silver lanthanum tungstate [C2/m] / PBEsol / minimum first-shell coordination distance d_min of O 1.780 Å / maximum distance from O to its first-shell neighbors 2.119 Å
PtSeS [P3m1], (0001)-plane biaxial strain: +3% / r²SCAN+D3(BJ) / mean atomic volume 20 A^3/atom
antimony trisulfide, two-dimensional (2D) nanosheet, uniaxial strain εxx = +4.8%, x ∥ shortest lattice vector / HSE06@PBE / computed E_gap 0.8 eV
ZnCd2MgS4 [Pm], (001)-plane biaxial strain: +2.4% / LDA / hole effective mass (harmonic mean over directions) 0.424 m_e / E_strained − E_unstrained 7.398 meV/atom / half-trace of the in-plane stress tensor (compression negative) 2.248 GPa
KRbAs2F12 [P-1] / PET-MAD-S 1.6 (machine-learned potential) (remark: without LO-TO splitting) / highest phonon wavenumber at q = 0 (without LO–TO splitting) 730 cm^-1
Tl4Pt [Im-3m], under an applied pressure of 3 GPa / r2SCAN / electronic density of states near the Fermi level (within about 0.2 eV) 0.568 states/eV per atom
CeYCo6B4 [P6/mmm] / PET-OMat-S (machine-learned potential) / mean atomic volume 11 A^3/atom
AlSbO3 [Pm-3m] / PBE / Poisson's ratio from the Hill-averaged bulk and shear moduli 0.250 / polycrystalline longitudinal elastic wave velocity vl 7.434 km/s / transverse wave speed cT in a polycrystalline solid 4.292 km/s / ΘD (elastic) 646.1 K
Si2SSe3 [C2] / PBEsol / computed smallest valence-to-conduction band gap at the same k-point 2.418 eV
A-type lanthanum oxide, ε_[0001] = +2%, uniaxial / r2SCAN / computed E_gap 4.3 eV [expt.: unstrained La2O3 (P-3m1): band gap 5.7 eV]
Sb2AlAs3 [I-4m2] / LDA / heat of formation 0.1 eV per atom
GeSSe [P3m1] / LDA / elastic stiffness constant C44 14.10 GPa